Calculated properties

DFT (r2SCAN) predicts that M-type LuTaO4 in C2/c has a minimum tantalum–oxygen bond distance d_min of 1.86 Å and a minimum lutetium–oxygen bond distance d_min of 2.25 Å.